DFT results

formula, space group, case, theory, result
Be2SSe, P-4m2, at 8 GPa, hybrid DFT (HSE06), computed lowest direct band-gap energy E_dir 3.433 eV
ClCoO6Sr, P312, -, DFT (PBEsol), harmonic mean of the directional hole effective masses 4.785 m₀; G_VRH 59.82 GPa; E_VRH 153.7 GPa; second-order elastic constant C11 261.9 GPa; second-order elastic constant C12 102.9 GPa